DFT results

γ-TiCu (space group No. 129) / DFT (r2SCAN) / Bader partial charge averaged over Cu sites -0.74 e
Ba$_2$Pt$_3$CuSn$_4$ (space group No. 115) / DFT (r2SCAN) / Bader partial charge averaged over Ba sites 1.29 e / Bader partial charge averaged over Pt sites -1.27 e / Bader partial charge averaged over Cu sites -0.24 e / Bader partial charge averaged over Sn sites 0.37 e
Tl$_2$AgRuCl$_6$ (space group No. 12) / r²SCAN+rVV10 / Bader partial charge averaged over Tl sites 0.78 e / Bader partial charge averaged over Ag sites 0.64 e / Bader partial charge averaged over Ru sites 1.19 e / Bader partial charge averaged over Cl sites -0.57 e
CuF$_2$ (space group No. 12) / r²SCAN+U / Bader partial charge averaged over Cu sites 1.45 e / Bader partial charge averaged over F sites -0.72 e
PbBi$_2$O$_6$ (space group No. 136) / DFT (r2SCAN) / Bader partial charge averaged over Pb sites 2.12 e / Bader partial charge averaged over Bi sites 2.29 e / Bader partial charge averaged over O sites -1.12 e
K3InCl4 (space group Cmmm) / r²SCAN+rVV10 / Bader partial charge averaged over K sites 0.85 e / Bader partial charge averaged over In sites 0.77 e / Bader partial charge averaged over Cl sites -0.83 e
NiAuAs4 (space group P21/c) / DFT (r2SCAN) / Bader partial charge averaged over Ni sites 0.13 e / Bader partial charge averaged over Au sites -0.28 e / Bader partial charge averaged over As sites 0.04 e
Cu$_8$O$_7$ (space group No. 119) / r²SCAN+U / Bader partial charge averaged over Cu sites 0.95 e / Bader partial charge averaged over O sites -1.09 e
Ti$_5$FeZn$_4$ (space group No. 123) / DFT (r2SCAN) / Bader partial charge averaged over Ti sites 1.14 e / Bader partial charge averaged over Fe sites -1.36 e / Bader partial charge averaged over Zn sites -1.08 e
Rb$_2$LiMnH$_6$ (space group No. 164) / DFT (r2SCAN) / Bader partial charge averaged over Rb sites 0.81 e / Bader partial charge averaged over Li sites 0.86 e / Bader partial charge averaged over Mn sites 0.91 e / Bader partial charge averaged over H sites -0.57 e
VRhB3 (space group Cmcm) / DFT (r2SCAN) / Bader partial charge averaged over V sites 1.34 e / Bader partial charge averaged over Rh sites -0.10 e / Bader partial charge averaged over B sites -0.41 e
Sr$_2$Ag$_4$SnSb$_3$ (space group No. 115) / r²SCAN+rVV10 / Bader partial charge averaged over Sr sites 1.45 e / Bader partial charge averaged over Ag sites -0.30 e / Bader partial charge averaged over Sn sites 0.03 e / Bader partial charge averaged over Sb sites -0.57 e
Sr$_2$In$_2$Ga (space group No. 12) / DFT (r2SCAN) / Bader partial charge averaged over Sr sites 1.32 e / Bader partial charge averaged over In sites -0.92 e / Bader partial charge averaged over Ga sites -0.80 e
Fr$_3$CuCl$_5$ (space group No. 140) / r²SCAN+rVV10 / Bader partial charge averaged over Fr sites 0.88 e / Bader partial charge averaged over Cu sites 0.96 e / Bader partial charge averaged over Cl sites -0.72 e
V₂PaKO₈ (space group P3̄m1) / DFT (r2SCAN) / Bader partial charge averaged over K sites 0.90 e / Bader partial charge averaged over Pa sites 3.08 e / Bader partial charge averaged over V sites 2.27 e / Bader partial charge averaged over O sites -1.07 e
SrCuMg$_{30}$O$_{32}$ (space group No. 123) / r²SCAN+U / Bader partial charge averaged over Sr sites 1.46 e / Bader partial charge averaged over Cu sites 1.17 e / Bader partial charge averaged over Mg sites 1.74 e / Bader partial charge averaged over O sites -1.72 e